Computed values

Co2 cluster adsorbed on Si(110) with 1 ML H (H to top Si atom ratio of 1:1), putative global minimum, including any reaction with the surface by r2SCAN+rVV10 (remark: it reacts with the surface, and a lower structure may well be missing) => shortest Co-Co distance within the cluster 2.64 Å, shortest distance to a surface H atom 1.58 Å, net Hirshfeld spin moment on the cluster 1.8 μB, adhesion energy against the free cluster frozen in this shape (positive if bound) 5.08 eV